Calculated properties

ordered AlSb0.5As0.25P0.25 in P-42m; LDA (remark: doubtful: it includes the strain energy of another functional's geometry); mixing enthalpy with respect to P-43m Al4As3P and P-43m Al4Sb3P: 19.31 meV per atom